Simulation summary

With PET-MAD-S 1.6 (machine-learned potential), we obtain for ordered ZnS0.5Se0.25Te0.25 [Pm] a formation enthalpy of -0.84 eV/atom.
Calculations on cubic lanthanum titanium trioxide [Pm-3m] with PBE yield a formation enthalpy of -3.20 eV/atom.
Calculations on ordered RhSi0.5Ge0.5 [Pmc2_1] (1 + 1 superlattice) with RPBE (remark: doubtful: it includes the strain energy of another functional's geometry) yield a formation enthalpy of -0.60 eV/atom.
With PET-OMat-S (machine-learned potential), we obtain for PdPtAu2 [P-6m2] (2 + 2 superlattice) a formation enthalpy of -0.01 eV/atom.
Calculations on Nb6IrAu [P-4m2] (2 + 2 superlattice) with PBE yield a formation enthalpy of -0.28 eV/atom.
With MACE-MPA-0 (machine-learned potential), we obtain for FeRuCo2Ni2 [Pc] (2 + 2 superlattice) a formation enthalpy of 0.09 eV/atom.
Calculations on CdHgAs4 [P2221] (2 + 2 superlattice) with PET-OMAD-S (machine-learned potential) yield a formation enthalpy of 0.01 eV/atom.
With PBE, we obtain for ordered Ti2PI0.5Br0.5 [P-6m2] (2 + 2 superlattice) a formation enthalpy of -0.75 eV/atom.